Task: estimate the DFT (PBE) result for HfGe2TiO8 (Cmmm, #65) (keeping the HfZr2TiO8 lattice).
Answer: calculated smallest direct gap 0.582 eV